Computed values

| Compound | System | Functional | Q_Bader of Hf (ground state) [e] | Bader charge on core-ionised Hf, counting the hole's positive charge [e] | Bader electron gain ΔN of the adsorbate in response to core ionization (overestimates the transferred charge) |
|---|---|---|---|---|---|
| hydroxylated m-HfO2(-111) with terminal and bridging OH coverages of 2.3 and 2.3 nm⁻² | Hf atom (bonded to 4 O, and to 2 O of the surface) of intact adsorbed Hf(OtBu)4, coverage 0.57 per nm² | r²SCAN on r²SCAN+rVV10 geometries | 2.64 | 2.77 | 0.26 |